- Ce₃HfO₈ in P4/mmm, No. 123: PBE (remark: doubtful) electron effective mass m* 7.38 m_e